Calculated properties

Within PBE+D3(BJ), NbMo3SSe7 in P3m1, #156 is found to have an E_f of -0.75 eV/atom.
CdHgH3F in Amm2, #38 was studied in PBE+D3 (remark: doubtful: it includes the strain energy of another functional's geometry), where its E_f equals -0.19 eV/atom.
barium lead zirconium oxide (BaPbZr2O6) in Pmm2, #25 ((001)-plane biaxial strain: +1%) was studied in DFT-PBE, where its strain energy equals 2.119 meV atom⁻¹ and its average in-plane normal stress (+ tensile, − compressive) equals 2.467 GPa.
tetrataenite (FeNi) ((001)-plane biaxial strain: +2%) was studied in PET-OMat-S (machine-learned potential), where its minimum optical phonon frequency ω_min at the Γ point (imaginary modes negative) equals 206.3 cm-1.